Calculated properties

When gaseous [InCl3]2 (name: indium trichloride dimer) is calculated with binary-encounter-Bethe (BEB) theory on G0W0 levels//ωB97X-D3(BJ) (remark: this method missed its lab check), the total electron-impact ionization cross section at the peak is 26.4 Å².

When an ordinary near-interface As–As bond in Al2O3/GaAs(001) (As-terminated substrate) (1.5 Å into the GaAs from interface 2, the lower As-terminated (001) face of GaAs against Al2O3, total charge 0, reaction: among the atoms of As-As + H2, a step that breaks As-As, As-H, As-H, O-Al and Al-H and forms As-H, As-H and As-H) is calculated with hybrid DFT (HSE06) (remark: one path at one site in one model; an end point may not be fully relaxed; not checked against measurements), the reaction energy ΔEr (EFS − EIS) is -0.30 eV.

When S at a vacancy trap on the C sublattice of Mo2C [#60] (S at a site neighboring 6 Mo) is calculated with PBEsol on rescaled r²SCAN geometries (remark: not checked against measurements; the lowest interstitial has a host atom off its site, which may take a high barrier to reach; in the undisturbed crystal it would dissolve less, bind to vacancies more strongly and perhaps move faster), the ZPE-uncorrected E_bind(S_i–vacancy) with attraction taken as positive is 2.04 eV and the trapping energy of interstitial sulfur at the vacancy (positive if trapping is favourable, including r2SCAN zero-point energy) is 2.03 eV.

We ran HSE06 on r²SCAN geometries on an O atom (neighbours Zn at 1.95 Å (which has 4 O), Zn at 2.12 Å (4 O), In at 2.19 Å (5 O), In at 2.35 Å (6 O); 2.2 Å from the defect) at an O vacancy (charge +2; the missing O was bonded to 1 In and 4 Zn; nearest metals Zn at 2.0 Å, Zn at 2.1 Å, Zn at 2.3 Å, In at 2.4 Å and Zn at 3.0 Å) in amorphous In-Zn-O with In:Zn = 1:3 (remark: such values missed their lab check; a learned potential made the glass; includes a lasting rearrangement of the glass) and found that its ¹⁷O C_Q is 2.83 MHz and its EFG tensor asymmetry is 0.59.

When CdTe [#216] ([221] tensile deformation with full transverse and shear relaxation) is calculated with RPBE (remark: the same calculation in r2SCAN missed its lab check), the theoretical tensile strength, taken at the first true-stress peak is 4.09 GPa.

When the band of the rock of CH3 bonded to three Mo (the higher in wavenumber of 2 such; one mode per cell) at the reacting site after the step NMe2* → NMe* + CH3* (earlier: NMe2 is adsorbed alone) on Mo(110) with no preadsorbed species (lateral cell size 1.1 nm²) is calculated with rev-vdW-DF2 (remark: not checked against measurements; the product may have lower forms), the IR band intensity per simulation cell (electric field along the surface normal) is 0.0 km/mol.

When a P atom (bonded to 3 H, and to Hf of the surface) of intact adsorbed PH3 on fluorinated monoclinic HfO2(-111), with 18.3 F per nm² (coverage 0.76 per nm²) is calculated with PBEsol ΔSCF on r²SCAN+rVV10 geometries (remark: its lab check passed, but had no case like this; the surface is metastable, as it has a lower form; a bond of the surface opens), the P 2p3/2 BE (vs. E_vac of the adsorbate-free surface, one-point calibration to experiment) is 137.39 eV.

When Pt(CH3)2 + PH3 → PtH(CH3)2(PH2) (gas phase, oxidative addition) is calculated with r²SCAN-D4//ωB97X-D3(BJ) (remark: the same calculation in ωB97M-V missed its lab check on transition metals' reaction enthalpies; a species has a lower, rearranged form; strong spin-orbit coupling is left out; a species is a high-lying triplet, not what would really form), the 298 K reaction enthalpy is 25.4 kJ/mol.